First-principles data

amorphous HfO2 with 6.7 OH per nm², reaction [C3H3N2]H* + Hf(NMe2)4 → [C3H3N2]Hf(NMe2)3* + HNMe2 (Hf(NMe2)4 = tetrakis(dimethylamido)hafnium) at a full inhibitor layer of imidazole (bound by imidazole + OH* → C3H3N2* + H2O; 3.3 per nm²), less one molecule per cell,, 1.19 nm² cell by r²SCAN+rVV10 (remark: not checked against measurements; one patch of a glass that a learned potential made; other bonds change too) -> ΔE_r for forming the adsorbed products from the non-interacting reactants -2.23 eV, reaction energy including product desorption, relative to the separated reactants -1.84 eV
amorphous Si3N4 with 4.3 NH2 and 4.3 NH per nm², reaction Ru(tmm)(CO)3 → Ru(tmm)(CO)2* + CO (Ru(tmm)(CO)3 = tricarbonyl(trimethylenemethane)ruthenium) at a full inhibitor layer of pinacolborane (bound by HBpin + H* → BC6H12O2* + H2; 1.7 per nm²), 1.16 nm² cell by r²SCAN+rVV10 (remark: not checked against measurements; a spectator ligand has slipped on or left its metal; its edge-sharing tetrahedra may be unusually reactive; one patch of a glass that a learned potential made; the slab has a lower form) -> ΔE_r for forming the adsorbed products from the non-interacting reactants 1.67 eV, reaction energy including product desorption, relative to the separated reactants 1.87 eV